Calculated properties

zinc-blende InP, interstitial zirconium diffusion, charge state +4
functional: HSE06 hybrid DFT
migration barrier in all three dimensions: 2.50 eV